Calculated properties

DFT (LDA) gives CaMgSi (calcium magnesium silicide) (P4/nmm, #129) a density of states within about 0.2 eV of the Fermi energy of 0.127 states/eV per atom.
r2SCAN+D3(BJ) gives LiS₈ (P-1, #2) (pressurized to 4.5 GPa) a density of states within about 0.2 eV of the Fermi energy of 0.226 states/eV per atom.
hybrid DFT (HSE06) gives Ga4NP2Sb (P3m1) (+2% uniaxial strain along [1-100], other dimensions held) a density of states within about 0.2 eV of the Fermi energy of 0.074 states/eV per atom, a strain energy per atom of 2.806 meV atom⁻¹ and a uniaxial stress σ (positive in tension) of 2.098 GPa.
BLYP predicts that IrGe (P4/nmm, #129) (fixed NiGe cell) has a density of states within about 0.2 eV of the Fermi energy of 0.760 states/eV per atom and a mean Fermi velocity ⟨vF⟩ of 4.144 10⁵ m/s.
DFT-PBEsol gives Sc₂Pd₃Sn₂ (R3m, #160) a density of states within about 0.2 eV of the Fermi energy of 0.672 states/eV per atom, an arithmetic mean of the Voigt and Reuss shear moduli of 35.49 GPa, an aggregate Young's modulus Y (VRH) of 96.97 GPa, a C11 of 180.4 GPa, a C12 of 107.7 GPa and a C13 of 81.28 GPa.
HISS+SOC predicts that BaSr (Fd-3m) has a density of states within about 0.2 eV of the Fermi energy of 1.334 states/eV per atom and a mean Fermi velocity ⟨vF⟩ of 2.992 10⁵ m/s.
BLYP predicts that SrPdMg (P-6m2, #187) has a density of states within about 0.2 eV of the Fermi energy of 0.446 states/eV per atom and a mean Fermi velocity ⟨vF⟩ of 6.275 10⁵ m/s.
DFT-PBEsol predicts that ZrV4Hf (F-43m) has a density of states within about 0.2 eV of the Fermi energy of 1.964 states/eV per atom.
DFT-PBEsol gives Pb₃Se₄ (C2/m, #12) (fixed Sn₃Se₄ cell) a density of states within about 0.2 eV of the Fermi energy of 0.436 states/eV per atom.
DFT (LDA) predicts that SrAg₄P₂ (R-3m, #166) has a density of states within about 0.2 eV of the Fermi energy of 0.119 states/eV per atom.
HISS gives CaPtSiGe₂ (I4mm, #107) (-1.2% biaxial strain parallel to (110)) a density of states within about 0.2 eV of the Fermi energy of 0.249 states/eV per atom, a strain energy per atom of 2.976 meV atom⁻¹ and a mean in-plane stress σ∥ (positive = tensile) of -1.994 GPa.
DFT (LDA) predicts that ScCo₃B (Pm-3m, #221) has a density of states within about 0.2 eV of the Fermi energy of 0.728 states/eV per atom, a spin polarization near EF of -17.83 % and a largest local spin magnetic moment μ_spin of 0.302 Bohr magnetons.
WC gives Ti3Co (Immm) (+4.5% shear strain between [100] and [001]) a density of states within about 0.2 eV of the Fermi energy of 1.202 states/eV per atom, a mean Fermi velocity ⟨vF⟩ of 2.397 10⁵ m/s, a strain energy per atom of 6.192 meV atom⁻¹ and a shear stress τ of 2.992 GPa.
hybrid DFT (HSE06) predicts that TiCu₂Ir (Fm-3m, #225) has a density of states within about 0.2 eV of the Fermi energy of 1.118 states/eV per atom and a mean Fermi velocity ⟨vF⟩ of 3.156 10⁵ m/s.
DFT (LDA) predicts that Sc₃Bi₂ (R-3m, #166) has a density of states within about 0.2 eV of the Fermi energy of 1.130 states/eV per atom.
vdW-DF-cx gives Cu₂VTeS₃ (Cm, #8) a density of states within about 0.2 eV of the Fermi energy of 0.555 states/eV per atom.
r2SCAN+rVV10 gives Zr₂AlN (R-3m, #166) a density of states within about 0.2 eV of the Fermi energy of 0.353 states/eV per atom and a mean Fermi velocity ⟨vF⟩ of 5.016 10⁵ m/s.
r2SCAN+SOC gives Ti₃B₂ (P4/mbm, #127) (fixed V₃B₂ cell) a density of states within about 0.2 eV of the Fermi energy of 0.909 states/eV per atom.
rVV10 gives Ge₂TeSe₄S₂ (C2, #5) a density of states within about 0.2 eV of the Fermi energy of 0.190 states/eV per atom.
HSE03 gives ZnSn (Pm-3m, #221) a density of states within about 0.2 eV of the Fermi energy of 0.418 states/eV per atom and a mean Fermi velocity ⟨vF⟩ of 14.77 10⁵ m/s.
BEEF-vdW predicts that Hf₂Zr₂C (P4/mmm, #123) (remark: doubtful) has a density of states within about 0.2 eV of the Fermi energy of 1.230 states/eV per atom.
DFT (r2SCAN) predicts that AgAs (P-3m1, #164) has a density of states within about 0.2 eV of the Fermi energy of 0.368 states/eV per atom, a mean Fermi velocity ⟨vF⟩ of 7.441 10⁵ m/s, an intraband plasma frequency ωp (isotropic average) of 5.317 eV, a ħω_p,ab of 5.148 eV, a ħω_p,c of 5.639 eV and a ρ × λ (directional average) of 14.76 10⁻¹⁶ Ω m².
r2SCAN+SOC gives Y₂ZnIn (Fm-3m, #225) (+1% biaxial strain parallel to (110)) a density of states within about 0.2 eV of the Fermi energy of 0.646 states/eV per atom, a mean Fermi velocity ⟨vF⟩ of 3.770 10⁵ m/s, a strain energy per atom of 2.058 meV atom⁻¹ and a mean in-plane stress σ∥ (positive = tensile) of 1.326 GPa.
mTASK gives Ga (gallium) (Cmcm, #63) a density of states within about 0.2 eV of the Fermi energy of 0.289 states/eV per atom and a mean Fermi velocity ⟨vF⟩ of 16.33 10⁵ m/s.